DFT results

formula & symmetry & functional & volume per atom [Å3/atom] \\
\hline
ScAgC & Ama2, #40 & r2SCAN & 15 \\
Sr$_{2}$Y$_{2}$Se$_{5}$ & P-1, #2 & r2SCAN & 31 \\
strontium telluride & P4/nmm, #129 & r2SCAN+rVV10 & 34 \\
Mg$_{2}$Sc$_{2}$O$_{5}$ & Cmcm, #63 & r2SCAN+rVV10 & 10 \\
VMoF8 & C2/m & HSE06+D3 & 13 \\
TcMnOs6 & P-6m2 & r2SCAN & 14 \\
CoAu$_{2}$Te$_{5}$ & P2$_{1}$/m, #11 & r2SCAN+rVV10 & 25 \\
Sr$_{3}$V$_{2}$MoGe$_{3}$ & Pmmn, #59 & r2SCAN & 24 \\
CoZn2In & Cmmm & r2SCAN & 17 \\
AlCr$_{3}$S$_{4}$ & Pm-3m, #221 & r2SCAN & 16 \\
Ca$_{2}$Gd$_{2}$O$_{5}$ & C2/m, #12 & r2SCAN & 15 \\
Ni$_{3}$ZrO$_{5}$ & Pca2$_{1}$, #29 & r2SCAN+U & 10 \\
IrVO$_{3}$ & P-31m, #162 & r2SCAN+U & 10 \\
Li$_{3}$CaCuTe$_{3}$ & P2$_{1}$/m, #11 & r2SCAN+rVV10 & 24 \\
ScTiVN3 & Imm2 & r2SCAN & 10 \\
TaVGe2 & Immm & r2SCAN & 15 \\
digallium tritelluride & Cc, #9 & r2SCAN+rVV10 & 31 \\
Ti$_{2}$SnO$_{5}$ & P2$_{1}$/m, #11 & r2SCAN+rVV10 & 13 \\
Li$_{2}$Ti$_{2}$VN$_{5}$ & P-1, #2 & r2SCAN & 11 \\
Zr$_{2}$FeZn & Fm-3m, #225 & PBEsol & 17 \\
Cd4AlPTe4 & P21 & r2SCAN+rVV10 & 31 \\
Rb5K4Pt2C4I5 & C2/m & r2SCAN+rVV10 & 36 \\
Ba$_{2}$(AsO$_{4}$)F & P2$_{1}$/c, #14 & r2SCAN & 18 \\
Ca$_{2}$CuSnGeAs & P6$_{3}$mc, #186 & r2SCAN & 24 \\